Computed values

When Cu$_{3}$Ge$_{2}$Nb$_{2}$O$_{12}$ (space group C2/m, monoclinic) is calculated with r²SCAN+U, the net magnetic moment μ is 0.00 μB/atom.

We ran r²SCAN+rVV10 on MgIn2Se4 (space group Imma) and found that its net magnetic moment μ is 0.00 μB/atom.

When the indium nitride In$_{5}$N$_{4}$ (space group R-3m, rhombohedral) is calculated with r²SCAN+rVV10 (remark: the magnetic order is undecided), the net magnetic moment μ is 0.03 μB/atom.

We ran HSE06 on the zinc titanium oxide Zn$_{2}$TiO$_{4}$ (space group Imma, orthorhombic) and found that its net magnetic moment μ is 0.00 μB/atom.

When B$_{18}$C$_{5}$N$_{17}$ (space group I-4, tetragonal) is calculated with PBEsol, the net magnetic moment μ is 0.00 μB/atom.

When MoPo2O7 (space group P21/c) is calculated with r²SCAN, the net magnetic moment μ is 0.00 μB/atom.

We ran HSE06 on the sodium bismuth oxide NaBiO$_{3}$ (space group R-3c, rhombohedral) and found that its net magnetic moment μ is 0.00 μB/atom.

When CrSiF6 (space group P-1) is calculated with r²SCAN+U+rVV10 (remark: the magnetic order is undecided), the net magnetic moment μ is 0.50 μB/atom.

We ran r²SCAN on Rb3La2AuS4 (space group R-3m) and found that its net magnetic moment μ is 0.00 μB/atom.

We ran r²SCAN on CsVB$_{2}$O$_{6}$ (space group Cmc2$_{1}$, orthorhombic) and found that its net magnetic moment μ is 0.00 μB/atom.

We ran r²SCAN+rVV10 on ordered MoTe$_{1.5}$Se$_{0.5}$ (space group Cmce, orthorhombic) and found that its net magnetic moment μ is 0.00 μB/atom.

We ran r²SCAN on the silver manganese palladium sulfide AgMnPd$_{14}$S$_{16}$ (space group C2, monoclinic) (remark: the magnetic order is undecided) and found that its net magnetic moment μ is 0.00 μB/atom.